[SCAN+rVV10] B2Ga3NP4 (R3m, #160): volume = 14.7 Å³/atom